Computed values

We ran HSE12s on RbHgF2Br (P21/m) and found that its calculated direct band gap is 4.056 eV.
We ran HISS+SOC on the (100) surface of MgY2Ga2 (P4/mbm) (7.3 Å film) and found that its calculated bandgap is 0.00 eV.
We ran r2SCAN on a V_Al^{0} center in trigonal AlCu2Ni3 (No. 147) (relative to the pure elements, supercell of 36 atoms) and found that its formation enthalpy is 3.39 eV.
When a V_In^{0} center in cubic InZr3C (No. 221) (periodic cell with 40 atoms) is calculated with OFR2, the average DOS within approximately ±0.4 eV of the Fermi level is 0.608 states/eV per atom.